DD-RSH-CAM run on Si2ON2 (Cmc21), Co on Si's site (remark: this method missed its lab check on levels) finished: photoluminescence linewidth at room temperature for recombination of a valence-band hole with the defect in charge state -2 = 0.76 eV
DD-RSH-CAM run on B-Nb2O5 (C2/c), F on O's site, on the 8f site with 2 Nb neighbours at a mean 1.94 Å (remark: this method missed its lab check on levels) finished: photoluminescence linewidth at room temperature for recombination of a valence-band hole with the defect in charge state 0 = 0.73 eV
DD-RSH-CAM run on ordered Hf0.5Zr0.5O2 (Cmmm), Ti(i) (remark: a lower state may be missing; this method missed its lab check on levels) finished: photoluminescence linewidth at room temperature for recombination of a valence-band hole with the defect in charge state +3 = 0.78 eV
DD-RSH-CAM run on Al3N4Y (Cm), Cr(Al), an ordered alloy, on the 2a site with 4 N neighbours at a mean 1.95 Å (remark: this method missed its lab check on levels) finished: emission linewidth at room temperature for electron capture by the +1 charge state = 0.72 eV
DD-RSH-CAM run on 4H-carborundum, Ag(i) (remark: a lower state may be missing; this method missed its lab check on levels) finished: emission linewidth at room temperature for electron capture by the +2 charge state = 0.47 eV
DD-RSH-CAM run on carbon (Fd-3m), Mn(i) (remark: a lower state may be missing; this method missed its lab check on levels) finished: photoluminescence linewidth at room temperature for recombination of a valence-band hole with the defect in charge state -1 = 0.37 eV
DD-RSH-CAM run on ZnInGaO4 (R3m), Ba on Zn's site finished: emission linewidth at room temperature for electron capture by the +1 charge state = 0.67 eV
DD-RSH-CAM run on MgO (Fm-3m), interstitial Pd (remark: a lower state may be missing; this method missed its lab check on levels) finished: photoluminescence linewidth at room temperature for recombination of a valence-band hole with the defect in charge state 0 = 0.76 eV
DD-RSH-CAM run on α-aluminum(III) oxide (R-3c), P(O) (remark: this method missed its lab check on levels) finished: photoluminescence linewidth at room temperature for recombination of a valence-band hole with the defect in charge state -1 = 0.80 eV
DD-RSH-CAM run on monoclinic zirconium(IV) oxide (P2_1/c), Ag(Zr) finished: photoluminescence linewidth at room temperature for recombination of a valence-band hole with the defect in charge state -3 = 0.69 eV
DFT-HSE06 run on alpha-tellurium(IV) oxide, Cr(Te) (remark: this method missed its lab check on levels) finished: photoluminescence linewidth at room temperature for recombination of a valence-band hole with the defect in charge state -2 = 0.73 eV
DD-RSH-CAM run on zinc-blende AlP (F-43m), Sn on P's site (remark: this method missed its lab check on levels) finished: photoluminescence linewidth at room temperature for recombination of a valence-band hole with the defect in charge state -1 = 0.33 eV
DD-RSH-CAM run on rutile GeO2 (P42/mnm), S on O's site (remark: a charge may not be stable) finished: emission linewidth at room temperature for electron capture by the +1 charge state = 0.66 eV
DFT-HSE06 run on tetragonal rutile tin(IV) oxide, Ba(Sn) finished: photoluminescence linewidth at room temperature for recombination of a valence-band hole with the defect in charge state -2 = 0.49 eV
DFT-HSE06 run on quartz (silicon(IV) oxide) (P3_221), Se(O) finished: emission linewidth at room temperature for electron capture by the +1 charge state = 0.72 eV
DFT-HSE06 run on rutile magnesium difluoride (P4_2/mnm), As(Mg) finished: photoluminescence linewidth at room temperature for recombination of a valence-band hole with the defect in charge state 0 = 0.93 eV